Computed values

Formula, Case, Theory, "Core-level Ir 4f7/2 binding energy (from the Fermi level, calibrated to one measured line) [eV]", Core-level Ir 4f7/2 binding-energy shift (relative to the substrate's own line) [eV]
"O-covered Ir(111) (0.25 ML, fcc sites, 2×2)", "surface Ir atom (bonded to 9 Ir, and to O of the adsorbate; 1.2 Å below the adsorbate-free surface's top heavy atom) beside intact adsorbed EtOH, areal coverage of 0.98 per square nanometer", RPBE ΔSCF on r2SCAN+rVV10 geometries, 60.44, -0.37